First-principles data

At the optB88-vdW//rev-vdW-DF2 level, the reaction Ru(dmpd)2* → Ru(dmpd)* + dmpd* on Ru(10-15) precovered with 5.9 NH per nm² (1.69 nm² cell, dmpd: 2,4-dimethylpentadienyl) (remark: the same calculation in rev-vdW-DF2 missed its lab check on clean surfaces' barriers; the layer rearranges into a higher form than its reference, and a lower one may exist; the search may have missed a lower arrangement of the layer; DFT didn't follow the whole path; the clean surface's value is doubtful) shows a ΔETS relative to the clean surface (gas-phase reference for both) of 2.67 eV.
At the harmonic transition-state theory on RPBE//rev-vdW-DF2 level, the reaction Rh(CH2CHCHCH2)(Cp)* + O* → Rh(CH2CHCHCH2)* + cyclo[CH(O)CHCHCHCH]* on Rh(211) (remark: the path may rise further; a much lower path may exist; only an estimate, as no saddle converged) shows a lg(kf/s⁻¹) at 200 °C, site-normalised, unit coverages of -19.7, a lg(kf/s⁻¹) at 300 °C, site-normalised, unit coverages of -14.2, a lg(kf/s⁻¹) at 400 °C, site-normalised, unit coverages of -10.4 and a log10 of the reverse reaction rate per site in s⁻¹ at unit coverages and 300 °C of -18.2.
According to PBEsol on HSE06 geometries, Mn on Sn's site in rutile SnO2 (space group P42/mnm) (charge -1, spin 2, about C2h symmetry, nucleus: Sn with 6 O at 2.04 to 2.08 Å, 3.69 Å from the atom with the most spin, mean of 4 alike) has a Voronoi spin population of the atom of 0.007 electrons.
According to PBEsol on r²SCAN geometries, Rh on N's site in Ti2N (space group P42/mnm) (rich limits set by the pure elements or spontaneous vacancies, ignoring other compounds) (remark: not checked against measurements) has a dissolution energy of Rh from bulk Rh (Ti-rich) of 2.72 eV and a dissolution energy of Rh from bulk Rh (N-rich) of 7.14 eV.
At the CCSD(T)//ωB97X-D3(BJ) level, the gas-phase dissociative electron attachment e⁻ + BCl(NMe2)2 → BCl(NMe2)⁻ + NMe2 (remark: not checked against measurements) shows a thermochemical reaction threshold ΔE(0 K) of 4.18 eV.
According to r²SCAN, an O atom (bonded to 2 In and 1 Ga; 3.44 Å from the defect) at an O vacancy (charge +2; the missing O was bonded to 3 In and 1 Zn; nearest metals Zn at 2.2 Å, In at 2.4 Å, In at 2.5 Å, In at 2.6 Å and In at 3.0 Å) in amorphous In-Ga-Zn-O (In:Ga:Zn = 5:1:3) (remark: such values missed their lab check; a learned potential made the glass) has a ¹⁷O quadrupolar coupling constant C_Q of 5.50 MHz and an asymmetry parameter of the nuclear quadrupole interaction of 0.24.
At the harmonic transition-state theory on rev-vdW-DF2 level, the dissociation of adsorbed IrF6 into adsorbed IrF5 and F on O-precovered Ir(211) (7.3 O atoms per nm²) (1.09 nm² of surface per periodic cell) (remark: this method missed its lab check on clean surfaces' barriers; the layer rearranges into a higher form than its reference, and a lower one may exist; any barrier to entering the layer is left out; may be too fast, as any rise to the separated fragments isn't counted) shows a log₁₀ of the reaction probability per gas-surface collision at 300 °C, without blocking by the layer of 0.0.
At the PBEsol ΔSCF on r²SCAN+rVV10 geometries level, a surface Hf atom (bonded to 6 O, and to Cl of the adsorbate; 2.0 Å below the adsorbate-free surface's top heavy atom) beside intact adsorbed SiMe3Cl on (-111)-oriented monoclinic HfO2 with a hydroxylated surface holding 2.3 terminal OH, 2.3 bridged OH and 2.3 H2O per square nanometre (coverage 0.76 × 10¹⁴ cm⁻²) (remark: its lab check passed, but had no case like this; its calibration, in a metal, may not carry over; less sure for a transition metal in a compound) shows a Hf 4f7/2 BE (vs. E_vac of the adsorbate-free surface, one-point calibration to experiment) of 20.80 eV.
At the HSE level, a monovacancy next to interstitial H (V_{Ge}–H_{i}) in alpha-Ge (global-minimum configuration found for each charge state) shows a V_rel (q = 0) of -9.4 Å³, a minimum dE_f/dε over defect orientations for biaxial tensile strain in the (001) plane, charge state 0 of 20 meV/%, a largest (most positive or least negative) strain derivative of the formation energy among defect orientations, (001) biaxial tension, q = 0 of 127 meV/%, a rate of change of the formation energy with uniaxial-stress tensile strain along [110], q = 0, lowest value over orientations of -12 meV/% and a strain sensitivity of the defect formation energy under [110] uniaxial tensile stress, signed maximum over orientations (q = 0) of 136 meV/%.
According to r²SCAN+rVV10, the etch step Cl(g) → Cl (on the site's own Si and its neighbour Si), with the surface's Si-Si (the named bond) parted (the first reaction of Cl• near the Si-Si dimer bond of (*Si)2(*SiCl)SiCl; doped with As; As in place of a subsurface Si, two bonds from the site) on Si(100)-(2×1), with one Cl on each dimer atom (1.18 nm² cell) (remark: a state is metallic, and so sensitive to the k-mesh; for very heavy doping, and the dopant's effect is uncertain by about 0.1 eV; without the halogen atom's spin-orbit coupling) has a change in zero-point energy from the separated reactants to the product of 0.02 eV.
At the r²SCAN + harmonic transition-state theory level, Si dangling bond back-bonded to two Si and one O near the HfO2/Si(001) interface (0.4 Å into the Si from interface 1, the upper (001) face of Si against HfO2, total charge 0, reaction: Si-H + NH3 → Si-NH2 + H2) (remark: one path at one site in one model; the products have a lower arrangement; only H's modes are counted; no tunnelling; not checked against measurements) shows a reverse H/D kinetic isotope effect at 125 °C of 0.9 and a reverse H/D kinetic isotope effect at 400 °C of 1.3.
At the HSE06 on r²SCAN geometries level, an In atom (bonded to 5 O; 2.59 Å from the defect) at interstitial H (charge -1; as a hydroxyl; nearest metals Ga at 2.4 Å, Ga at 2.5 Å, In at 2.6 Å, Ga at 3.0 Å and Ga at 3.1 Å) in non-crystalline In-Ga oxide of metal composition In:Ga = 1:5 (remark: such values missed their lab check, which had only other elements; a learned potential made the glass; metals trap two of the electrons, and in HSE06 such forms are almost never as stable as charge +1) shows a nuclear quadrupole interaction constant C_Q(¹¹⁵In) of -255 MHz.
At the DD-RSH-CAM level, interstitial Ru (Ru_{i}) in Si2CN4 (space group No. 41) (remark: a lower state may be missing; less sure for a partly filled d or f shell; this method missed its lab check) shows a double acceptor level (2-/-) above Ev of 5.42 eV and a double acceptor level (2-/-) below Ec of 2.04 eV.
According to HSE, C on O's site next to S on O's site in α-quartz SiO2 (space group P3221) (in its lowest form at each charge) (remark: the supercell may bias an open shell's anisotropy; not checked against measurements) has a CTL (+1/0) referenced to the valence band edge, cell volume changed hydrostatically by -1.5% of 3.552 eV, a CTL (+1/0) referenced to the valence band edge, cell volume changed hydrostatically by +1.5% of 3.497 eV, a CTL (+1/0) referenced to the valence band edge, -2% in-plane biaxial strain on (001) of 3.613 eV, a CTL (+1/0) referenced to the valence band edge, +2% in-plane biaxial strain on (001) of 3.426 eV, a (+1/0) charge transition level above the VBM at -1% strain under uniaxial stress along [100], most favorable defect orientation of 3.546 eV and a (+1/0) charge transition level above the VBM at +1% strain under uniaxial stress along [100], most favorable defect orientation of 3.486 eV.
According to LAK on r²SCAN geometries, an O atom (bonded to 1 In and 2 Ga; 3.73 Å from the defect) at interstitial H (charge -1; as a hydroxyl; nearest metals Ga at 2.4 Å, In at 2.4 Å, Ga at 2.5 Å, Zn at 2.6 Å and Ga at 2.7 Å) in amorphous In-Ga-Zn-O (In:Ga:Zn = 1:4:1) (remark: such values missed their lab check; a learned potential made the glass; metals trap two of the electrons, and in HSE06 such forms are almost never as stable as charge +1) has a ¹⁷O quadrupolar coupling constant C_Q of 5.78 MHz.
According to r²SCAN with HSE06 band edges + a polaron self-interaction correction, B on Se's site in MgZn3Se4 (space group P-43m) (an ordered alloy, with the pure elements as reservoirs) (remark: not checked against measurements) has a ΔHf (EF = E_VBM + Eg/2) of 6.07 eV and a thermodynamically stable charge state at EF = E_VBM + Eg/2 of 0.00 e.
According to r²SCAN, an O atom (bonded to 1 In, 1 Ga and 1 Zn; 2.73 Å from the defect) at an O vacancy holding one H (charge +1; as H on metal; the missing O was bonded to 2 Ga and 1 Zn; nearest metals Ga at 1.7 Å, Zn at 2.2 Å, Ga at 2.9 Å, Ga at 3.0 Å and Zn at 3.3 Å) in amorphous In-Ga-Zn-O (In:Ga:Zn = 1:2:1) (remark: such values missed their lab check; a learned potential made the glass; includes a lasting rearrangement of the glass) has a ¹⁷O quadrupolar coupling constant C_Q of 5.72 MHz and an asymmetry parameter of the nuclear quadrupole interaction of 0.26.
At the rev-vdW-DF2//r²SCAN+rVV10 level, CoCp(CO)2 adsorbed on fluorinated anatase TiO2(101), with 5.2 terminal F and 5.2 bridging F per nm² (coverage 0.86 × 10¹⁴ cm⁻², molecular state) (remark: not checked against measurements; the gap nearly closes, so it's sensitive to the cell and method) shows a binding energy to the surface (negative if bound) of -0.60 eV.
At the PBEsol ΔSCF on r²SCAN+rVV10 geometries level, a C atom (in C6H18N3Ti; bonded to 3 H and N; one of 6 alike) of the adsorbed product of the step O-H* + Ti(NMe2)4 → O-Ti(NMe2)3* + HNMe2 on hydroxylated monoclinic ZrO2(-111), with 4.5 bridging OH per nm² (coverage 0.75 per nm²) (remark: not checked against measurements; the product may have lower forms) shows a C 1s binding energy shift with respect to C bonded to 3 H and N in gaseous tetrakis(dimethylamido)titanium, average of 8 such atoms of -0.85 eV.
At the HSE06 ΔSCF on r²SCAN geometries level, an O atom (neighbours Ga at 1.86 Å (which has 4 O), Ga at 1.98 Å (5 O), Zn at 2.01 Å (4 O), Zn at 2.18 Å (5 O); 3.94 Å from the defect) at interstitial H (charge -1; as H on metal; nearest metals Zn at 1.6 Å, Zn at 1.7 Å, Ga at 3.2 Å, Ga at 3.2 Å and Ga at 3.5 Å) in non-crystalline Ga-Zn oxide of metal composition Ga:Zn = 1:1 (remark: not checked against measurements; a learned potential made the glass; usually not the lowest form at this charge; includes a lasting rearrangement of the glass; without the cell's charged background, about 0.2 eV higher per unit of positive charge) shows an O 1s core-level binding energy shift relative to the O average in the defect-free film of -0.05 eV.
At the r²SCAN+rVV10 level, a surface Ga atom (bonded to 3 N, and to N of the adsorbate; level with the adsorbate-free surface's top heavy atom) beside intact adsorbed SiMe3(NMe2) on bare GaN(10-10) (coverage 1.01 per nm²) (remark: at best metastable, as a reacted form is lower) shows a minimum bond distance r_min(Ga–N) of 1.85 Å, a d_max(Ga–N) of 1.96 Å and a length of the Ga-N bond to the adsorbed species of 2.11 Å.
At the RPBE//rev-vdW-DF2 level, SiH3Cl* dissociation to SiH3* and Cl* on CH3CH(CH3)O-precovered (4.4 nm⁻²), Si-terminated C54-TiSi2(111) (1.36 nm² of surface per periodic cell) (remark: the layer has a lower arrangement that the search missed; the saddle has no imaginary mode on a rigid slab; the surface itself rearranges; counts from the reactant's rearranged layer; the top may be too high, as its layer is in a higher form than the reactant's; the search may have missed a lower arrangement of the layer; further bonds break past the saddle) shows a TS energy vs. gas-phase reactant of 1.68 eV and a ΔETS relative to the clean surface (gas-phase reference for both) of 1.05 eV.
At the rev-vdW-DF2 level, the band of the Ti-Cl stretch of Cl bonded to Mo and Ti (one mode per cell) at the reacting site before the step TiCl2* → TiCl* + Cl* (earlier: TiCl4 dissociates at its bond to Cl, then the fragment gives Cl to the face) on pristine Mo(110) (cell covering 1.1 square nanometres) shows a ⟨d⟩ of the stretching bonds of 2.325 Å.
At the PBE0-D3(BJ)/SMD//B3LYP-D4 level, the wet-etch reaction in which liquid water breaks the Ge-Ge bond of germanium modeled as a Ge(OH)F2-GeH3 cluster (microsolvated by 3 additional waters, in pure water, associative channel) (remark: this method missed its lab check; the change with temperature is unreliable; ωB97M-V's barriers for Ge and SiGe are far above those from measured etch rates) shows a log10 of the reaction rate per bond in 1/s from the Eyring equation for pure water at 80 °C of -13.7 and a log10 of the reaction rate per bond in 1/s from the Eyring equation for pure water at 160 °C of -10.4.